With r2SCAN+rVV10, we obtain for RhTe<sub>6</sub>Cl<sub>3</sub> in R-3c a volume of 29.0 Å³ per atom.